Calculated properties

AuSnBi [Cm, #8] / PET-OMat-S (machine-learned potential) (remark: doubtful) / volume 28 Å³/atom
Al2Te3 [I41md] / vdW-DF2 / average electron effective mass 0.42 m0
Zr₂PdAuGa₂ [P3m1, #156], P3m1 ordering, 25% unlike pairs / MS-PBEl / electronic DOS in a window of about ±0.4 eV centered on the Fermi energy 0.511 states/eV per atom
BeCd₅Te₆ [P3m1, #156], at the lattice parameters of BeZn₅Te₆ / DFT (PBEsol) / calculated minimum direct energy gap 1.409 eV